compound  symmetry  system  method  remark  highest phonon wavenumber at q = 0 (without LO–TO splitting) [cm^-1]
CrMn2Ga  Fm-3m  -  AM05  doubtful; without LO-TO splitting  288
Y2NiZn  Fm-3m  -  SOGGA  without LO-TO splitting  174
MnGeN2  P63/mmc  on the lattice of CoGeN2  r2SCAN meta-GGA  without LO-TO splitting  845
Ag3AuSe2  R32  -  DFT (PBEsol)  without LO-TO splitting  236